DFT results

r²SCAN+rVV10 gives Sr4Bi6O13 (space group Amm2) a density of 7.50 g/cm³, an energy above competing phases of 3 meV/atom and a cohesive energy of 4.59 eV/atom.
r²SCAN+rVV10 predicts that orthorhombic RaSmCdPSe₂ (space group Pnma) has a density of 6.65 g/cm³ and an energy above competing phases of 140 meV/atom.
r²SCAN gives tetragonal LiCuP₂N₄ (space group I4̄) a density of 4.16 g/cm³, an energy above competing phases of 11 meV/atom and a cohesive energy of 4.54 eV/atom.
r²SCAN+rVV10 predicts that K6Bi2O (space group R-3) has a density of 3.64 g/cm³, an energy above competing phases of 94 meV/atom and a cohesive energy of 2.18 eV/atom.
r²SCAN predicts that tetragonal ordered Ge₀.₁Si₀.₉ (space group I4̄) has a density of 2.66 g/cm³, an energy above competing phases of 3 meV/atom and a cohesive energy of 4.59 eV/atom.
r²SCAN gives orthorhombic palladium selenide Pd₇Se₄ (space group P2₁2₁2) a density of 9.12 g/cm³, an energy above competing phases of -6 meV/atom, a cohesive energy of 3.83 eV/atom and a states at Fermi level of 0.44 per eV per atom. As measured, Pd7Se4 (P21212) has a density of 9.39 g/cm³ (annealed at 405 C).
r²SCAN predicts that orthorhombic LiPr₂Ni₂ intermetallic (space group Immm) has a density of 6.41 g/cm³, an energy above competing phases of 57 meV/atom and a states at Fermi level of 0.72 per eV per atom.
r²SCAN gives triclinic lithium magnesium aluminum telluride LiMg₁₅Al₂Te₁₈ (space group P1̄) a density of 3.72 g/cm³, an energy above competing phases of 38 meV/atom and a cohesive energy of 3.06 eV/atom.
r²SCAN gives orthorhombic Mg₂Ni₂Ir₁₁Cu₃Zn₂ (space group Pmm2) a density of 15.91 g/cm³, a cohesive energy of 5.38 eV/atom and a states at Fermi level of 0.743 per eV per atom.
r²SCAN+rVV10 predicts that PtTe2 (space group R-3m) has a density of 9.19 g/cm³, an energy above competing phases of 26 meV/atom, a cohesive energy of 4.11 eV/atom and a states at Fermi level of 0.24 per eV per atom. In experiments on PtTe2 (CdI2 type, P-3m1), the density is 9.8 g/cm³ (single crystal, slightly Pt-deficient, trace S, hydrostatic weighing).
r²SCAN+rVV10 predicts that orthorhombic Ti₆Re₂Os₃Hg₅ intermetallic (space group Pmmm) has a density of 13.06 g/cm³, a cohesive energy of 5.11 eV/atom and a states at Fermi level of 0.357 per eV per atom.
r²SCAN+rVV10 gives GaWO3(OH)3 (space group P63) a density of 5.02 g/cm³, an energy above competing phases of 62 meV/atom and a cohesive energy of 4.96 eV/atom.
r²SCAN predicts that tetragonal ZnBeSnSiN₄ (space group I4̄) has a density of 5.42 g/cm³, an energy above competing phases of 48 meV/atom and a cohesive energy of 4.72 eV/atom.
vdW-DF-cx predicts that monoclinic CdHAsTeO₆ (space group P2₁) has a density of 5.24 g/cm³ and an energy above competing phases of 42 meV/atom.
r²SCANh gives La16Ir15AsO48 (space group P1) a density of 9.71 g/cm³ and an energy above competing phases of 73 meV/atom.
r²SCAN predicts that MgCoAlO4 (space group P4122) has a density of 4.39 g/cm³, an energy above competing phases of -2 meV/atom and a cohesive energy of 5.60 eV/atom.
GGA-PBEsol gives orthorhombic aluminum sulfide Al₂S₃ (space group Pbcn) a density of 3.00 g/cm³ and an energy above competing phases of 57 meV/atom. Measurements on Al2S3 (phase not stated) find a density of 2.33 g/cm³ (single crystal, X-ray density, X-ray diffraction).
HSEsol predicts that AgCd26Se26At (space group F-43m) has a density of 5.76 g/cm³ and an energy above competing phases of 17 meV/atom.
r²SCAN gives Ba3Ru2O7 (space group I4/mmm) a density of 6.99 g/cm³, an energy above competing phases of 10 meV/atom, a cohesive energy of 5.41 eV/atom and a states at Fermi level of 0.17 per eV per atom.
r²SCAN predicts that CsCl-type NiIn has a density of 9.54 g/cm³, an energy above competing phases of 110 meV/atom, a cohesive energy of 3.62 eV/atom and a states at Fermi level of 0.43 per eV per atom.
r²SCAN+rVV10 predicts that monoclinic strontium oxide Sr₅O₄ (space group C2/m) has a density of 4.67 g/cm³, an energy above competing phases of 95 meV/atom, a cohesive energy of 4.96 eV/atom and a states at Fermi level of 0.07 per eV per atom.
r²SCAN+rVV10 predicts that trigonal PaCo₂ intermetallic (space group P3̄m1) has a density of 11.81 g/cm³, an energy above competing phases of 247 meV/atom, a cohesive energy of 5.50 eV/atom and a states at Fermi level of 1.16 per eV per atom.
r²SCAN predicts that cubic Co₈Si₁₅As (space group F4̄3m) (NSP calculation) has a density of 5.30 g/cm³, a cohesive energy of 4.98 eV/atom and a states at Fermi level of 0.314 per eV per atom.
r²SCAN predicts that tetragonal magnesium gallium tin nitride MgGa₂SnN₄ (space group I4̄) has a density of 5.59 g/cm³, an energy above competing phases of 34 meV/atom and a cohesive energy of 4.27 eV/atom.
r²SCAN gives Mn4CoCSb4 (space group I4/m) a density of 6.74 g/cm³, an energy above competing phases of 132 meV/atom, a cohesive energy of 3.61 eV/atom and a states at Fermi level of 0.38 per eV per atom.
r²SCAN predicts that tetragonal cadmium gold aluminum sulfide Cd₂AuAlS₄ (space group I4̄2m) has a density of 5.20 g/cm³, an energy above competing phases of 70 meV/atom and a cohesive energy of 3.39 eV/atom.
r²SCAN gives tetragonal La₃IrIn₄ intermetallic (space group I4/mcm) a density of 7.92 g/cm³, an energy above competing phases of 167 meV/atom, a cohesive energy of 4.13 eV/atom and a states at Fermi level of 0.87 per eV per atom.
r²SCAN predicts that CeHf3O8 (space group P1) has a density of 9.43 g/cm³, an energy above competing phases of 56 meV/atom and a cohesive energy of 7.54 eV/atom.
r²SCAN predicts that monoclinic Ti₆C₂N₃ (space group C2/m) has a density of 5.01 g/cm³, a cohesive energy of 6.78 eV/atom and a states at Fermi level of 0.37 per eV per atom.
r²SCAN+rVV10 gives Zn4P2BrCl (space group I-42m) a density of 4.13 g/cm³, an energy above competing phases of 24 meV/atom and a cohesive energy of 2.67 eV/atom.
r²SCAN predicts that rhombohedral La₂NiGeO₆ (space group R3̄) has a density of 7.16 g/cm³, an energy above competing phases of -3 meV/atom and a cohesive energy of 6.08 eV/atom.
r²SCAN+rVV10 predicts that triclinic (AsH₃)(As₄S₄) (space group P1) has a density of 2.90 g/cm³, an energy above competing phases of 92 meV/atom and a cohesive energy of 2.93 eV/atom.